Computed values

Within rigid-ion Morse (force field), monoclinic Ca4SrO5 [C2/m, No. 12] (ε_biax = +0.8% in the (001) plane) is found to have a volume of 14.4 Å³ per atom.
hexagonal FeMn5 [P-62m, No. 189] was studied in DFT (r2SCAN), where its volume equals 10.3 Å³ per atom.
Within DFT (LDA), tetragonal WCdBa2O6 [I4/m, No. 87] is found to have a volume of 14.0 Å³ per atom.
Within DFT (PBEsol), trigonal Si3C [P3m1, No. 156] (under 20 GPa) is found to have a volume of 11.8 Å³ per atom.
Within DFT (PBEsol), hexagonal Ti2Si [P-62m, No. 189] is found to have a volume of 15.3 Å³ per atom.
rhombohedral MoSeTe [R3m, No. 160] was studied in r²SCAN+rVV10, where its volume equals 23.1 Å³ per atom.
Within vdW-DF-C09, tetragonal SnInAu [P4/nmm, No. 129] is found to have a volume of 23.2 Å³ per atom.
orthorhombic TaTiGe2 [Pmmm, No. 47] was studied in PET-OMat-S (machine-learned potential), where its volume equals 16.6 Å³ per atom.
Cs2N3I [P4/mbm] was studied in TPSSh, where its volume equals 31.9 Å³ per atom.
Within PET-OMat-S (machine-learned potential), monoclinic Zn5S3Te2 [C2, No. 5] is found to have a volume of 23.6 Å³ per atom.
Within HSE06+D3(BJ), Ge4SF6 [R3] (at 4.5 GPa) is found to have a volume of 15.2 Å³ per atom.
Within DFT (LDA), monoclinic YHgOSe [C2, No. 5] is found to have a volume of 19.7 Å³ per atom.
Within LAK, trigonal In2NP [P3m1, No. 156] (ε_biax = -0.75% in the (0001) plane) is found to have a volume of 20.9 Å³ per atom.
Within BLYP, Au2AgZn [P4/mmm] is found to have a volume of 18.2 Å³ per atom.
monoclinic Al7Pt [C2/m, No. 12] was studied in DFT (PBEsol), where its volume equals 15.4 Å³ per atom.
rhombohedral Mg4KSb3 [R-3m, No. 166] was studied in DFT (LDA), where its volume equals 28.9 Å³ per atom.